Computed values

Calculations on a two-dimensional (2D) nanosheet of SnSe (tin selenide) (-1% biaxial strain in its plane) with DFT-PBE yield a me* of 0.12 mₑ.
With PBE+D3, we obtain for theta-Al2O3 [C2/m] a me* of 0.38 mₑ.
Calculations on cubic Tl₃NbSe₄ [I4̄3m] (on the lattice of Tl3VSe4) with DFT-PBE yield a me* of 1.20 mₑ.
Calculations on tetragonal LaYGa₂O₆ [I4̄2m] with DFT-PBEsol yield a me* of 0.77 mₑ.
Calculations on TiSi2O6 [C2] (-3.6% uniaxial strain along [010]) with DFT-PBEsol (remark: doubtful) yield a me* of 5.99 mₑ.
Calculations on rhombohedral ordered AlAs₀.₅Sb₀.₅ [R3m] with optB88-vdW yield a me* of 0.09 mₑ.
With PBE+D3(BJ), we obtain for triclinic YTaBr₇Cl [P1] (+2.4% biaxial strain in the (100) plane, other dimensions held) (remark: doubtful) a me* of 1.98 mₑ.
With DFT-PBEsol, we obtain for orthorhombic CuTa₃O₈ [Pmmn] a me* of 1.39 mₑ.